First-principles data

Formula, Symmetry, Method, Calculated band gap [eV]
PtC6N4H12Cl2, P-1, hybrid DFT (HSE06), 4.4
lithium thiophosphate, I-42m, HSE06+D3, 4.0